First-principles data

| Crystal | Space group | Case | Method | Remark | Result |
|---|---|---|---|---|---|
| FSG dielectric (SiOF) with [F] = 7 at.% (Si36F8O68) | - | one Kr atom, at one supercell's bottleneck, with a closest Kr–F contact of 2.87 Å and its centre 2.34 Å from the nearest atom of the empty host | r2SCAN+rVV10 | not checked against measurements; the glass is a bond-switching model | activation energy of permeability (peak of the lowest-barrier path across the glass, gas-phase reference) 0.49 eV; diffusion energy barrier ΔE_diff (top of the easiest pathway through the glass, with the lowest-energy site as zero) 0.76 eV; zero-point energy correction to the permeation barrier 0.01 eV |
| Si3Ge (P-4m2) with 12.5% of the Ge atoms replaced by P (1.5×10²¹ cm⁻³) | - | ordered alloy supercell, periodic charge-neutral doping, pristine r2SCAN lattice constants, SOC not included | TASK on r2SCAN geometries | not checked against measurements | energy of the conduction valley at 0.33 of the way from Γ to Z relative to the band edge (undoped host) 0.254 eV; change on doping in the energy of the conduction valley at 0.33 of the way from Γ to Z relative to the band edge 0.048 eV |
| ordered Hf0.5Zr0.5O2 | P2_1, No. 4 | zirconium-site indium (InZr), ordered alloy | r2SCAN with HSE06 band edges + a polaron self-interaction correction | a charge may not be stable; this method missed its lab check on levels | zero-phonon line (ZPL) for electron capture at q = 0 4.86 eV; reorganization energy for electron capture by the q = 0 defect 1.07 eV; avg. phonon energy (e⁻ capture at q = 0) 50 meV; lower limit of the Huang-Rhys parameter for electron capture at q = 0 21.4; classical energy barrier to non-radiative electron capture by the defect in charge state 0 3.38 eV; emission linewidth at 300 K for electron capture by the 0 charge state 0.63 eV |
| gas-phase dissociative ionization e⁻ + NEt2 → CH3CHNCH2CH3⁺ + H + 2 e⁻ | - | parent molecule: diethylaminyl radical | CCSD(T)//ωB97X-D3(BJ) | not checked against measurements | thermochemical threshold at 0 K 9.88 eV |
| TiCl4 adsorption on diamond(100)-(2 × 1) with both dimer atoms each bearing one H | - | adsorbed without dissociation, 0.99/nm² | r2SCAN+rVV10 | the gap nearly closes, so it's sensitive to the cell and method | sum of the net atomic Bader charges over the adsorbate -0.02 e; adsorption-induced change in vacuum level, ΔE_vac 0.09 eV |
| isolated neutral Y–Pd diatomic system | - | lowest electronic state found, relative to the separated-atom limit | scalar-relativistic ωB97M-V | not checked against measurements | interaction potential at an internuclear distance of 1.3 Å 44.79 eV; interaction potential at an internuclear distance of 1.4 Å 27.16 eV; interaction potential at an internuclear distance of 1.5 Å 15.93 eV; interaction potential at an internuclear distance of 1.6 Å 8.805 eV; interaction potential at an internuclear distance of 1.8 Å 1.516 eV; interaction potential at an internuclear distance of 2 Å -1.233 eV |
| amorphous In-Ga-Zn oxide (In:Ga:Zn = 1:1:4) | - | O atom (bonded to 1 In and 3 Zn; 3.70 Å from the defect) at an O vacancy (charge +2; the missing O was bonded to 1 In and 3 Zn; nearest metals In at 1.6 Å, Zn at 2.5 Å, Zn at 2.5 Å, Zn at 2.7 Å and Ga at 3.0 Å) | HSE06 on r2SCAN geometries | such values missed their lab check; a learned potential made the glass; the sign means little, as η is near 1 | ¹⁷O quadrupolar coupling constant C_Q -1.34 MHz |
| gold | Fm-3m, No. 225 | substitutional aluminum (AlAu) | r²SCAN | - | ΔV_rel, 216-site supercell -3.3 Å3; nearest defect atom–Au distance 2.86 Å; QTAIM charge of the Al defect atom 1.79 e |
| amorphous Si3N4 slab terminated by NH2 (4.3 nm⁻²) and NH (4.3 nm⁻²) | - | surface N atom (bonded to 2 H and Si, and to C of the adsorbate; 1.1 Å below the adsorbate-free surface's top heavy atom) beside reacted benzaldehyde (inserted into a surface Si-N bond), coverage = 0.86/nm2 | r2SCAN+rVV10 | one small patch, and a learned potential made the glass; the surface is metastable, as it has a lower form; other products may be lower | d_N-H 1.02 Å; d_N-Si 2.13 Å; N–C bond length to the adsorbate 1.47 Å |
| gas-phase reaction Hf(iBu)(NMe2)3 → HfH(NMe2)3 + Me2C=CH2 | - | - | transition-state theory on r2SCAN-D4//PBE0-D3(BJ) | not checked against measurements | log10 of the high-pressure-limit rate constant in s⁻¹ at 200 °C -0.7; log10 of the high-pressure-limit rate constant in s⁻¹ at 300 °C 1.7; log10 of the high-pressure-limit rate constant in s⁻¹ at 400 °C 3.4 |
| wurtzite-phase GaN(0001) layer between two silver (111) contacts held at the same potential | - | 8 cation layers thick, fcc Ag strained to match the film, abrupt interfaces, single domain | HSE06 band edges on the r2SCAN+rVV10 line-up | this method missed its lab check; in GaN, electron barriers came out too high and hole barriers too low | φBn at the interface where P points from the electrode into the film 2.24 eV; electron Schottky barrier height with polarization pointing toward the interface 1.37 eV; Φp (P pointing away from the interface) 1.04 eV; Schottky barrier for holes ΦBp (P toward the contact) 1.91 eV |
| N at the (11-22)[1-100] symmetric tilt grain boundary in hcp Ru | - | one solute atom per 0.95 nm² | RPBE | only its sign in r2SCAN was checked against measurements | Rice-Wang embrittlement energy per solute atom, signed negative for embrittlers and positive for cohesion enhancers, solute at its lowest-energy site on either fracture surface -2.13 eV |
| Si2Cl6* → 2 SiCl3* on the Si-terminated PtSi(011) surface (b < a < c) | - | - | rev-vdW-DF2 | DFT didn't follow the whole path | dTS(Si–Si) of the breaking bond 2.40 Å; imaginary frequency of the transition state (magnitude, rigid slab) 39 cm-1; Q_ads^TS (Bader, net) -0.33 e; zero-point energy contribution to the forward activation barrier -0.03 eV |
| underdense amorphous InGaZnO4 of density 4.75 g/cm³ | - | Ga atom (bonded to 4 O; 2.29 Å from the defect) at an O vacancy (charge +2; the missing O was bonded to 2 In and 1 Ga; nearest metals In at 2.2 Å, Ga at 2.3 Å, Zn at 2.8 Å and In at 3.3 Å) | HSE06 on r2SCAN geometries | such values missed their lab check; a learned potential made the glass; includes a lasting rearrangement of the glass | nuclear quadrupole coupling constant C_Q of ⁷¹Ga 26.2 MHz |
| GaMe2(OiPr) adsorbed on bare Cu(111) | - | coverage 0.67 per nm², intact | rev-vdW-DF2 | the same calculation in r2SCAN+rVV10 missed its lab check; counts from the monomer, though the vapour can be largely dimers | binding energy to the surface (negative if bound) -1.25 eV |
| Si0.5Ge0.5(100), with OH on each dimer's Si and H on its Ge, on alternate sides of the row | - | reaction Ge-H* + SiMe3(NMe2) → Ge-SiMe3* + HNMe2 (SiMe3(NMe2) = (dimethylamino)trimethylsilane), 1.22 nm² slab cell, gas phase at 10 Pa | transition-state theory on optB88-vdW//r2SCAN+rVV10 | r2SCAN+rVV10 missed its lab check on sticking probabilities; one random arrangement of the alloy; with estimated vibrations | log10 of the net turnover frequency in s⁻¹ at 150 °C, neglecting competing reactions -6.3; log10 of the net turnover frequency in s⁻¹ at 250 °C, neglecting competing reactions -5.5; log10 of the net turnover frequency in s⁻¹ at 350 °C, neglecting competing reactions -5.0; log10 of the net turnover frequency in s⁻¹ at 450 °C, neglecting competing reactions -4.6 |
| 4H-silicon carbide | - | silicon-site cobalt (CoSi), 4H polytype, charge -2, spin 3/2, on the hexagonal site of Si, about C3v symmetry, nucleus: Si with 4 C at 1.82 to 1.91 Å, 3.07 Å from the atom with the most spin, mean of 6 alike | DD-PBE0 on HSE06 geometries | - | Voronoi spin population of the atom 0.017 electrons |
| LiRuIn2 | Fm-3m | - | r2SCAN+SOC + Boltzmann transport | the same calculation in r2SCAN missed its lab check | carrier mean free path of the electrons at 295 K, as the ρλ product over the electron-phonon resistivity 8.53 nm; λe (current-weighted, T = 295 K) 9.33 nm |
| TiN(001)/a-Ta2O5/TiN(001) stack with 5.2 extra O atoms per nm² | - | O atom (bonded to 2 Ta at 1.83 to 2.02 Å with an angle of 139°; 4.0 Å into the amorphous Ta2O5 from the electrode's outer plane) in a stack | PBEsol ΔSCF on r2SCAN geometries | atoms' shifts narrowly missed their lab check; one small model of the interface; the oxide's binding energies are probably too high | oxygen 1s photoelectron binding energy Eb below the Fermi level, calibrated to one experimental reference line 530.78 eV |
| 2H-WS2 (P63/mmc) with a substitutional Cl_S density of 5.7×10²⁰ cm⁻³ (1.56% of the S sublattice) | - | non-SOC calculation, bulk layered phase, ordered array of charge-neutral dopants, undoped lattice constants from r2SCAN+rVV10 | r2SCAN on r2SCAN+rVV10 geometries | not checked against measurements | mag. moment/dopant 0.17 μB; μ(Cl) 0.01 μB; spin magnetic moment on the atoms coordinating Cl 0.10 μB |
| gas-phase reaction TeH(OtBu) → Te + tBuOH | - | - | ωB97M(2)//PBE0-D3(BJ) | not checked against measurements; spin-orbit coupling is treated only roughly | ΔH_rxn at 298 K 47.2 kJ mol⁻¹ |
| an O vacancy with added N near the interface of amorphous SiO2 on amorphous InGaZnO4 | - | 2.2 Å into the amorphous InGaZnO4 from interface 1 | HSE06 | one site in one model; a metastable level; the glass itself may hold the carrier; a nearby site is lower; a lower state of another sort isn't counted; includes a wider rearrangement of the stack; an unsure charge correction; this method missed its lab check | trap energy ET − EV for the +4/+3 transition, with respect to the a-InGaZnO4 valence band 1.88 eV |
| boron- and lanthanum-codoped wurtzite AlN, with 8.33% and 8.33% of cation sites occupied, respectively | - | fully relaxed, single Al40B4La4N48 SQS, single domain | LDA | not checked against measurements | second-order elastic constant C11 299 GPa; second-order elastic constant C12 123 GPa; second-order elastic constant C13 122 GPa; second-order elastic constant C33 318 GPa; second-order elastic constant C44 89 GPa |
| α-cristobalite SiO2 cut along the (101) plane and hydroxylated to 4.9 Q³ Si–OH groups per nm² | - | etch step (*O)3SiF + HF(g) + MeOH(g) → (*O)2SiF2 + *OH + CH3OH(g) (HF breaking the Si-O back bond, with MeOH as the proton's relay), simulation cell of 1.63 nm² | HSE06-D3(BJ)//r2SCAN+rVV10 | r2SCAN+rVV10 missed its lab check on barriers; a better way to the gas may need less | effective barrier (largest energy rise from an earlier to a later state along the pathway, including desorption) 1.68 eV |